Formula; Symmetry; System; Method; Density of electronic states g(E) within roughly 0.4 eV on either side of the Fermi level [states/eV per atom]
Cu2Ge; P4/nmm; neutral interstitial germanium (Ge_{i}), 24-atom cell; r2SCAN; 0.282